DFT results

formula & space group & theory & NN Pd–P separation [Å] & NN Pd–Cu separation [Å] & NN Sr–Cu separation [Å] \\
\hline
tetragonal Sr₂Pd₄CuP₃ & P4̄m2 & r2SCAN & 2.40 & 2.47 & 3.22 \\